{"formula": "Sr3Au4Al2", "sg": "C2/m", "case": "gold-site platinum (Pt_Au) (3-fold site), 1/12 substitution", "xc": "DFT (r2SCAN)", "substitution energy E_sub [eV]": -0.66}